Computed values

single silver adatom on copper (100) subjected to 3% in-plane biaxial compression; transition-state theory on PBEsol with r2SCAN+rVV10's prefactor (remark: not checked against measurements); rate per path of hopping in the easiest direction (25 °C) 450000 s⁻¹; rate per path of hopping in the easiest direction (100 °C) 9.9e+06 s⁻¹; rate per path of hopping in the easiest direction (250 °C) 3.4e+08 s⁻¹; rate per path of hopping in the easiest direction (400 °C) 2.4e+09 s⁻¹